{"compound": "Ga₂S₂Se", "space_group": "#9", "method": "PBEsol", "volume [Å³/atom]": 22.5}
{"compound": "Ni3Al4", "space_group": "C2/m", "method": "RPBE", "density of states within about 0.2 eV of the Fermi level [states/eV per atom]": 0.260}
{"compound": "Sn₃PbSe₂Te₂", "space_group": "#139", "method": "MS2", "theoretical band gap [eV]": 0.00}
{"compound": "2H-SiC(101̄0) surface", "system": "13.3 Å thick hydrogen-passivated film", "method": "WC", "electron affinity [eV]": 2.41}
{"compound": "Ti₃CN₂", "space_group": "#164", "system": "neutral C vacancy, 24 atoms/cell", "method": "PBE", "density of states within about 0.4 eV of the Fermi level [states/eV per atom]": 0.394}
{"compound": "chalcopyrite CuAlTe₂(110) surface", "system": "4.2 Å thick layer", "observed": "bulk CuAlTe2 (I-42d): band gap = 2.06 eV", "method": "PBEsol", "theoretical band gap [eV]": 1.74}
{"compound": "Bi₂Sb₂SeTe₅", "space_group": "#6", "system": "atomically thin sheet, 1-layer slab", "method": "rVV10", "theoretical band gap [eV]": 0.69}
{"compound": "CdGa₂O₄ spinel", "system": "neutral interstitial H atom, 28-atom cell, μi = μi(pure element)", "method": "LDA", "remark": "doubtful: it includes the strain energy of another functional's geometry", "formation energy [eV]": 0.95}
{"compound": "orthorhombic TiNiSi(100) surface", "space_group": "#62", "system": "9.2 Å thick layer", "method": "PBE", "surface energy [J/m2]": 2.66}
{"compound": "NiFe", "space_group": "Fmmm", "method": "PBEsol", "lattice constant a [Å]": 4.918, "lattice constant b [Å]": 7.037, "lattice constant c [Å]": 9.993}
{"compound": "scandium aluminum nitride ScAlN₂", "space_group": "#8", "method": "r2SCAN", "lattice constant a [Å]": 10.04, "lattice constant b [Å]": 3.021, "lattice constant c [Å]": 8.684}
{"compound": "iron nickel silicide FeNiSi₄", "space_group": "#166", "method": "LDA", "volume [Å³/atom]": 12.4}
{"compound": "yttrium gallium nitride YGa₂N₃", "space_group": "#156", "system": "neutral N self-interstitial, 24 atoms/cell", "method": "r2SCAN", "largest shift of a host atom [Å]": 0.430}
{"compound": "In₃Ga₃Sb₂As₄(010) surface", "space_group": "#8", "system": "12.8 Å thick layer", "method": "PBEsol", "surface energy [J/m2]": 0.56}
{"compound": "Na₃Cl₂Br(112̄0) surface", "space_group": "#187", "system": "6.0 Å thick layer", "method": "PBEsol+D3", "ionization energy [eV]": 5.92}
{"compound": "SiS₂", "space_group": "#154", "observed": "SiS2 (Ibam): formation enthalpy = -250.6 kJ/mol (298 K)", "method": "r2SCAN", "remark": "doubtful: it includes the strain energy of another functional's geometry", "formation energy [eV/atom]": -0.63}
{"compound": "Ru₃Pt₅ intermetallic", "space_group": "#12", "system": "neutral Ru vacancy (next to 5 Pt and 7 Ru), Ru-rich limit, 24-atom supercell", "method": "PET-MAD-S 1.6 (machine-learned potential)", "formation energy [eV]": 1.54}
{"compound": "rammelsbergite (NiAs₂)", "system": "(010) surface, 5.8 Å thick layer", "method": "PET-OMat-S (machine-learned potential)", "surface energy [J/m2]": 0.89}
{"compound": "AlPb intermetallic", "space_group": "#12", "system": "(100) surface, 5.3 Å thick layer", "method": "PBE", "density of states within about 0.2 eV of the Fermi level [states/eV per atom]": 0.562}
{"compound": "nickel zinc antimonide NiZnSb", "space_group": "#216", "system": "Au-for-Ni substitution, 1 in every 8 substituted", "method": "PBEsol", "lattice constant a [Å]": 5.918, "mean distance from the doped site to its 8 nearest neighbours [Å]": 2.695, "change in volume per atom [%]": 3.195}
{"compound": "sinoite (Si₂N₂O)", "system": "(010) surface, 8.3 Å thick layer", "method": "HSE06", "theoretical smallest direct gap [eV]": 4.473}
{"compound": "Cd₄Se₃S", "space_group": "#221", "system": "neutral Se vacancy, 32-atom cell, μi = μi(pure element)", "method": "RPBE+D3", "remark": "doubtful: it includes the strain energy of another functional's geometry", "formation energy [eV]": 1.93}
{"compound": "ZnSiN₂", "space_group": "#156", "method": "r2SCAN", "theoretical smallest direct gap [eV]": 1.177}
{"compound": "TaWTe4", "space_group": "P-6m2", "method": "LDA", "density of states within about 0.4 eV of the Fermi level [states/eV per atom]": 0.453}
{"compound": "zinc blende HgSe(110) surface", "space_group": "#216", "system": "11.1 Å thick layer", "method": "PBE+D3(BJ)", "remark": "doubtful: it includes the strain energy of another functional's geometry", "surface energy [J/m2]": 0.31}
{"compound": "BiCuSeO", "space_group": "#129", "observed": "band gap = 0.8 eV (ZrCuSiAs type)", "method": "PBE", "theoretical widest gap near the Fermi level [eV]": 0.278, "theoretical gap between filled and empty levels [eV]": 0.278}
{"compound": "titanium molybdenum nitride TiMoN₂", "space_group": "#187", "method": "PBE", "density of states within about 0.4 eV of the Fermi level [states/eV per atom]": 0.330}
{"compound": "aluminum arsenide AlAs", "system": "film with its surfaces parallel to the (101̄0) planes, ~14 Å thick", "method": "PBEsol+D3", "theoretical smallest direct gap [eV]": 1.560}
{"compound": "titanium tin sulfide TiSn₂S₆", "space_group": "#12", "system": "atomically thin sheet, 1-layer slab", "method": "PBE+D3(BJ)", "cleavage energy [J/m2]": 0.35}
{"compound": "TaNb₇C₂N₂", "space_group": "#6", "method": "MS2", "theoretical band gap [eV]": 0.00}
{"compound": "manganese telluride MnTe₂", "space_group": "#205", "system": "(001) surface, 6.7 Å thick layer", "method": "PET-OMat-S (machine-learned potential)", "surface energy [J/m2]": 0.34}
{"compound": "SiGe", "space_group": "#4", "method": "MACE-MPA-0 (machine-learned potential)", "formation energy [eV/atom]": 0.01}